DFT results

[r²SCAN] GeSi7 [Pm], +1.2% uniaxial strain along [001]: distance from Ge to its farthest first-shell neighbor = 2.411 Å, mean lateral strain ε_lat = -0.207 %
[GGA-PBEsol] GeSi5C5Sn [Pm], -1% (001) biaxial strain: distance from Ge to its farthest first-shell neighbor = 2.477 Å, relative change in the (001) interplanar spacing = 0.591 %
[GGA-PBEsol] ordered Si0.5Ge2.5N4 [Pm], uniaxially strained by -0.5% along [010]: distance from Ge to its farthest first-shell neighbor = 1.872 Å, mean lateral strain ε_lat = 0.102 %
[GGA-PBE] ordered NiGe0.5Si0.5 [Pmn21], +2% (010) biaxial strain: distance from Ge to its farthest first-shell neighbor = 2.801 Å, relative change in the (010) interplanar spacing = -1.788 %
[GGA-PBE] ordered WGe0.6Si1.4 [Fmm2], uniaxially strained by -2% along [100]: distance from Ge to its farthest first-shell neighbor = 2.723 Å, mean lateral strain ε_lat = 0.302 %
[GGA-PBE] ordered PtGe0.5Si0.5 [Pmc21], uniaxially strained by -3% along [010]: distance from Ge to its farthest first-shell neighbor = 3.011 Å, mean lateral strain ε_lat = 1.091 %
[GGA-PBEsol] GeSiN2O [P21], -1.2% (001) biaxial strain: distance from Ge to its farthest first-shell neighbor = 1.831 Å, relative change in the (001) interplanar spacing = 0.654 %
[GGA-PBE] ordered Sn0.5Ge0.25Si0.25 [Pmm2], uniaxially strained by +0.5% along [001]: distance from Ge to its farthest first-shell neighbor = 2.680 Å, mean lateral strain ε_lat = -0.146 %
[GGA-PBEsol] Ge5Si [Imm2], +0.5% biaxial strain in the (001) plane: distance from Ge to its farthest first-shell neighbor = 2.467 Å, relative change in the (001) interplanar spacing = -0.386 %
[GGA-PBE] GeSi2O6 [C222], +1.5% (001) biaxial strain: distance from Ge to its farthest first-shell neighbor = 1.748 Å, relative change in the (001) interplanar spacing = -1.875 %
[GGA-PBE] GeSi2N4 [Pm], -2.25% (010) biaxial strain: distance from Ge to its farthest first-shell neighbor = 1.838 Å, relative change in the (010) interplanar spacing = 1.034 %
[GGA-PBE] ordered Hf0.5Ti0.5Ge0.5Si1.5 [C2], -1.2% (001) biaxial strain: distance from Ge to its farthest first-shell neighbor = 3.304 Å, relative change in the (001) interplanar spacing = 0.394 %